Computed values

amorphous InGaZnO4, In atom (bonded to 6 O; 2.85 Å from the defect) at interstitial H (charge -1; as a hydroxyl; nearest metals Ga at 2.6 Å, Zn at 2.6 Å, Zn at 2.8 Å, In at 2.9 Å and In at 3.1 Å) | LAK on r2SCAN geometries (remark: such values missed their lab check, which had only other elements; a learned potential made the glass; metals trap two of the electrons, and in HSE06 such forms are almost never as stable as charge +1) | quadrupole coupling C_Q of ¹¹⁵In 161 MHz